Calculated properties

HSE06 predicts that Ba2Ge2AsP3 [C2, monoclinic] has a shortest P nearest-neighbour distance of 2.321 Å and a largest P–ligand distance in the first coordination shell of 2.338 Å.
HSE06 gives BaHfAsPO8 [Cm] a shortest P nearest-neighbour distance of 1.504 Å and a largest P–ligand distance in the first coordination shell of 1.549 Å.
r2SCAN gives Ba4RhP [C2/m] a shortest P nearest-neighbour distance of 3.140 Å and a largest P–ligand distance in the first coordination shell of 3.150 Å.
r2SCAN gives In3GaPAs3 [Cm, monoclinic] a shortest P nearest-neighbour distance of 2.398 Å and a largest P–ligand distance in the first coordination shell of 2.589 Å.
r²SCAN+rVV10 gives C12H28NiP2Se4 [P2_1/c, monoclinic] a shortest P nearest-neighbour distance of 1.832 Å and a largest P–ligand distance in the first coordination shell of 1.843 Å.
r2SCAN gives GaAl4BP6 [Cm, monoclinic] a shortest P nearest-neighbour distance of 1.994 Å and a largest P–ligand distance in the first coordination shell of 2.430 Å.